{"compound": "InPt", "space_group": "C2/m, #12", "method": "DFT (r2SCAN)", "mean Bader basin volume (Pt) [Å³]": 20.9, "mean Bader basin volume (In) [Å³]": 16.8}